Computed values

According to r²SCAN+rVV10, a film of XeF4(10-2) on LaRhO3(001) has a work of separation of 2.86 J m⁻², a closest atomic contact across the interface of 2.00 Å and an interface dipole Δ of 2.29 eV.
According to r²SCAN+rVV10, a film of SrCN2(01-12) on Ca3AsN(100) has a work of separation of 0.911 J m⁻², a closest atomic contact across the interface of 2.40 Å and an interface dipole Δ of 0.602 eV.
According to r²SCAN+rVV10, Fm-3m Cu(111) on Fm-3m K2S(111) has a closest atomic contact across the interface of 3.13 Å and an interface dipole Δ of 1.90 eV.
At the r2SCAN level, chalcopyrite cadmium silicon diarsenide shows a compression modulus of 68 GPa.
According to r²SCAN+rVV10 with HSE06 band edges, Cmcm Ta3N5(110) on Pmc21 AlGaN2(100) [wurtzite (11-20)] has a ΔEv (Ta3N5 relative to AlGaN2) of 0.211 eV and a ΔEc (Ta3N5 relative to AlGaN2) of -1.94 eV.
According to r²SCAN+rVV10, a film of Sr2Ru3O10(100) on Ru(10-10) has a work of separation of 2.31 J m⁻², a closest atomic contact across the interface of 1.81 Å and a V_CPD of -0.765 eV.
According to r²SCAN+rVV10 with HSE06 band edges, the MnS(100)/TeO2(100) heterojunction has a ΔEv (MnS relative to TeO2) of 1.90 eV and a ΔEc (MnS relative to TeO2) of 0.592 eV.
According to r²SCAN+rVV10, a film of ThN(111) on NiSi(111), lattice match 4 has a work of separation of 3.79 J m⁻², a closest atomic contact across the interface of 2.60 Å and a V_CPD of -0.821 eV.